First-principles data

| crystal | symmetry | system | functional | remark | result |
|---|---|---|---|---|---|
| BAs (boron arsenide) | F-43m | Cd_B at the B core of the 30° Shockley partial dislocation, Burgers vector 1/6⟨112⟩, line along ⟨110⟩, glide plane (111), core structure: glide set, with its core atoms paired along the line, one defect per 13.5 Å of line | HSE06 on r2SCAN geometries | not checked against measurements; includes the potential of a charged line, which depends on the cell | (+1/0) transition level above the bulk valence band maximum for the defect at the dislocation core 0.24 eV; (0/-1) transition level above the bulk valence band maximum for the defect at the dislocation core 0.72 eV |
| ZnSe (F-43m) with Cu on 6.25% of the Zn sites (1.4×10²¹ cm⁻³) | - | periodic array of neutral dopants, at the undoped r2SCAN lattice, no spin-orbit coupling | LAK on r2SCAN geometries | not checked against measurements; its carriers are neither clearly free nor bound; the valence band edge is ill-defined | doping-induced shift of the lowest level of the split valence band edge (minority spin) -0.411 eV; spectral weight of the lowest-energy component of the split valence band maximum in the minority-spin channel 27 %; energy shift on doping of the second-lowest component of the split valence band maximum in the minority-spin channel 0.378 eV; minority-spin spectral weight carried by the second-lowest level arising from the splitting of the valence band maximum (VBM) 70 % |